{"formula": "MgSn2GeO4", "sg": "Pm", "xc": "r²SCAN", "electron effective mass m* [m_0]": 0.40}
{"formula": "ordered Au₃Sn₀.₅Ge₀.₅", "sg": "No. 25", "xc": "GGA-PBEsol", "unit cell dimension a [angstrom]": 4.828, "lattice parameter b [angstrom]": 5.918, "c-axis lattice parameter [angstrom]": 4.999}
{"formula": "diamond-cubic germanium", "sg": "No. 227", "case": "(001) surface plane, d_slab = 13.0 Å, hydrogen termination", "xc": "GGA-PBEsol", "ionisation energy [eV]": 4.58}
{"formula": "ScHf3ZrAlN2", "sg": "P3m1", "xc": "GGA-PBEsol", "D_calc [g/cm3]": 9.136, "average distance from each atom to its closest neighbor [angstrom]": 2.441, "unit cell dimension a [angstrom]": 3.204, "c-axis lattice parameter [angstrom]": 14.85, "mean Hf–neighbor distance (3 nearest neighbors) [angstrom]": 2.232, "mean Zr–neighbor distance (3 nearest neighbors) [angstrom]": 2.261}
{"formula": "TiNbB2", "sg": "Amm2", "case": "(010) surface, 9.8 Å film", "xc": "GGA-PBEsol", "surface energy [J m-2]": 3.81}
{"formula": "ZnPtO₂", "sg": "No. 129", "case": "two-dimensional (2D) nanosheet, 2 monolayers", "xc": "DFT-LDA", "calculated direct band gap [eV]": 0.811}
{"formula": "ordered GaSe₀.₅S₀.₅", "sg": "No. 186", "case": "two-dimensional (2D) nanosheet, 4 monolayers", "xc": "LDA+SOC", "remark": "doubtful", "ionisation energy [eV]": 5.17}
{"formula": "AuBe5-type Ni₅Zr", "case": "Ti replacing Zr (TiZr), substituted fraction x = 1/4", "xc": "GGA-PBE", "substitution energy E_sub [eV]": 0.63}
{"formula": "Cd₆S₃SeTe₂", "sg": "No. 156", "case": "neutral Cd monovacancy (VCd) (site 5 of 6), simulation box of 36 atoms", "xc": "GGA-PBE", "average outward displacement of the defect's nearest neighbors [angstrom]": -0.031, "maximum atomic displacement in the host lattice [angstrom]": 0.319}
{"formula": "MoW₂", "sg": "No. 69", "case": "(001) surface plane, 6.7 Å thick film", "xc": "GGA-PBE", "remark": "doubtful: it includes the strain energy of another functional's geometry", "surface energy [J m-2]": 3.27}
{"formula": "Nb₂TaHf₂CN₄", "sg": "No. 8", "xc": "GGA-PBE", "enthalpy of formation [eV/atom]": -1.36}
{"formula": "ordered In₀.₅Ga₀.₅S", "sg": "No. 164", "case": "two-dimensional (2D) nanosheet, layer number N = 1", "xc": "PBE+D3", "electron effective mass m* [m_0]": 0.22}
{"formula": "VMoS₂Se₂", "sg": "No. 156", "case": "neutral Se monovacancy (v_Se) (next to 3 Mo), 24-site supercell, all Δμ = 0 relative to the elemental phases", "xc": "r²SCAN", "remark": "doubtful: it includes the strain energy of another functional's geometry", "energy of formation [eV]": 2.49}
{"formula": "ordered W₀.₅Mo₁.₅N", "sg": "No. 25", "case": "neutral W monovacancy (VW) (site 1 of 2), 24-site supercell, all Δμ = 0 relative to the elemental phases", "xc": "MACE-MPA-0 (machine-learned potential)", "energy of formation [eV]": 0.93}
{"formula": "Ca3Hg3AsP2", "sg": "P-62m", "xc": "r²SCAN", "remark": "doubtful: it includes the strain energy of another functional's geometry", "enthalpy of mixing ΔH_mix from the P6̄2m end members CaHgP and CaHgAs [meV atom⁻¹]": 1.860}
{"formula": "WSiC₂", "sg": "No. 160", "case": "(112̄0) surface plane, 9.3 Å thick film", "xc": "GGA-PBE", "DOS within ~0.2 eV of E_F [states/eV per atom]": 0.404}